DFT results

Formula, Space group, Case, Functional, Result, experiment
Ga4PBiSb2, I-4, -, DFT (LDA), lowest optical phonon at the zone centre (negative if imaginary) 51.86 cm⁻¹, -
zinc-blende SiC, -, "-1.5% strain along [001], no Poisson relaxation", SCAN, lowest optical phonon at the zone centre (negative if imaginary) 798.6 cm⁻¹, -
CoTaN2, P-6m2, -, PET-OMat-S (machine-learned potential), lowest optical phonon at the zone centre (negative if imaginary) -35.08 cm⁻¹, -
TiW, Cmmm, "+3% biaxial strain in (010), no Poisson relaxation", PET-OMAD-S (machine-learned potential), lowest optical phonon at the zone centre (negative if imaginary) 116.0 cm⁻¹, -
low cristobalite (SiO₂), -, "+0.75% shear, axes [110] and [001]", MACE-MPA-0+D3(BJ) (machine-learned potential), lowest optical phonon at the zone centre (negative if imaginary) 59.17 cm⁻¹, -
InGaAlSb₃, Cm, -, DFT-PBEsol, lowest optical phonon at the zone centre (negative if imaginary) 45.03 cm⁻¹, -
δ-HAlO₂, Pnnm, -, PBE+D3(BJ), lowest optical phonon at the zone centre (negative if imaginary) -402.2 cm⁻¹; mean electronic relative permittivity 3.232; long-wavelength refractive index (mean over directions) 1.798, "HAlO2 (boehmite, Cmcm): refractive index 1.66 (average index)"
Co3SeSi2S, R3m, -, PET-OMat-S (machine-learned potential), lowest optical phonon at the zone centre (negative if imaginary) -71.62 cm⁻¹, -
fluorite-type LuH₂, -, -, CHGNet 0.3.0 (machine-learned potential), lowest optical phonon at the zone centre (negative if imaginary) 509.6 cm⁻¹, -
CoPt2NiSi4, Pm, -, MACE-MPA-0 (machine-learned potential), lowest optical phonon at the zone centre (negative if imaginary) 67.83 cm⁻¹, -
Mg3P, Pm-3m, -, DFT (LDA), lowest optical phonon at the zone centre (negative if imaginary) 96.07 cm⁻¹, -
MgZnW₂O₆, R3, -, PET-OMAD-S (machine-learned potential), lowest optical phonon at the zone centre (negative if imaginary) -151.5 cm⁻¹, -
MgZnW₂O₈, P2, -, MACE-MPA-0 (machine-learned potential), lowest optical phonon at the zone centre (negative if imaginary) 98.67 cm⁻¹, -
gamma-VH₂, -, -, DFT-PBE, lowest optical phonon at the zone centre (negative if imaginary) 1150 cm⁻¹, -
LiRuSc₂, Fm-3m, -, SevenNet-0 (machine-learned potential), lowest optical phonon at the zone centre (negative if imaginary) 51.46 cm⁻¹, -
GaAlAsSb, R3m, -, PET-MAD-S 1.6 (machine-learned potential), lowest optical phonon at the zone centre (negative if imaginary) 59.81 cm⁻¹, -
SnGeSeTe, R3m, +3% uniaxial strain along [0001], DFT-r2SCAN, lowest optical phonon at the zone centre (negative if imaginary) 49.38 cm⁻¹, -
In2AsSb, P-4m2, -, MACE-MPA-0 (machine-learned potential), lowest optical phonon at the zone centre (negative if imaginary) 48.01 cm⁻¹, -
TiRuIrAl, P4mm, -1.5% uniaxial strain along [001], DFT-PBE, lowest optical phonon at the zone centre (negative if imaginary) 140.5 cm⁻¹, -
SrIn₂SbP, P6₃mc, -, DFT-PBE, lowest optical phonon at the zone centre (negative if imaginary) 27.51 cm⁻¹, -
cubic CdTe, -, +1.5% (001) biaxial strain, PBEsol+D3, lowest optical phonon at the zone centre (negative if imaginary) 145.0 cm⁻¹, -
Cd₂ZnTe₃, I-4m2, -, DFT-PBEsol, lowest optical phonon at the zone centre (negative if imaginary) 29.39 cm⁻¹, -
Sc₂InN₃, P4/mmm, -, DFT-r2SCAN, lowest optical phonon at the zone centre (negative if imaginary) 94.65 cm⁻¹, -
SnTe2, P-3m1, -, PBE+D3(BJ), lowest optical phonon at the zone centre (negative if imaginary) 107.7 cm⁻¹, -